Crystal; Method; Remark; Defect formation energy at the boundary minus that of the same defect in bulk TaN [eV]
diffusion of the pair of substitutional Al and a vacancy on Ta sites along the Σ13 (31-40) twin boundary in WC-type TaN; RPBE; "not checked against measurements; not relaxed in its magnetic state"; -1.80